Calculated properties

We ran rev-vdW-DF2 on Al(CH3CH(CH2)CH3)3 adsorbed on Al/Sc-terminated Al3Sc(111) precovered with 6.9 Br per nm² (2.03 nm² cell) and found that its Al-C bond length within the adsorbate is 1.99 Å and its longest C-C bond length within the adsorbate is 1.54 Å.